First-principles data

* transition state for the gas-phase ligand-exchange reaction SiHI2CH3 + Al(CH3)3 → SiI2(CH3)2 + AlH(CH3)2, singlet-state reaction: ωB97X-D3(BJ) length of the forming Al–H bond 1.70 Å, MBO(Al···H) for the bond being formed 0.41
* product complex of the gas-phase ligand exchange SiH(CH3)2(N(CH3)2) + Al(CH3)3 → Si(CH3)3(N(CH3)2) + AlH(CH3)2, singlet state: ωB97X-D3(BJ) aluminum–hydrogen distance for the bond that the reaction forms 1.61 Å, Mayer bond order of the Al–H bond formed in the reaction 0.92